Simulation summary

Within RPBE//rev-vdW-DF2, the reaction Rh(acac)(cod)* → Rh(cyclo[CCH2CH2CHCHCH2CH2CH])(acac)* + H* on Rh(211) precovered with 7.3 CO per nm² (1.78 nm² cell, acac: acetylacetonate, cod: 1,5-cyclooctadiene) is found to have an apparent activation barrier, referenced to the gas-phase reactant of 3.26 eV and a ΔΔE_TS (covered − clean, each vs. gas phase) of 3.14 eV. Within optB88-vdW//rev-vdW-DF2, the dissociation of adsorbed IrH(PF3)4 into adsorbed Ir(PF3)4 and H on N-precovered Ir(111) (3.7 N atoms per nm²) (surface cell area 1.61 nm²) (remark: the same calculation in rev-vdW-DF2 missed its lab check on clean surfaces' barriers; the barrier may be too low, as DFT didn't follow the whole path; any barrier to entering the layer is left out) is found to have an apparent activation barrier, referenced to the gas-phase reactant of -0.42 eV. Within r2SCAN+rVV10//rev-vdW-DF2, the elementary step HCOOH* → COOH* + H* over Ru(10-15) in the presence of 1.8 adsorbed PhEt molecules per nm² (1.69 nm² cell, PhEt: ethylbenzene) (remark: the same calculation in rev-vdW-DF2 missed its lab check on clean surfaces' barriers; any barrier to entering the layer is left out; the saddle is mainly another motion than the bond's breaking) is found to have an apparent activation barrier, referenced to the gas-phase reactant of -1.24 eV. Within r2SCAN+rVV10//rev-vdW-DF2, the elementary step Mo((CH3)3CN)2Cl2* → Mo(CH3C(CH2)(CH3)N)((CH3)3CN)Cl2* + H* on an Al-precovered (14.3 nm⁻²) Mo(110) slab (surface cell area 1.75 nm²) (remark: the same calculation in rev-vdW-DF2 missed its lab check on clean surfaces' barriers) is found to have an apparent activation barrier, referenced to the gas-phase reactant of -2.02 eV.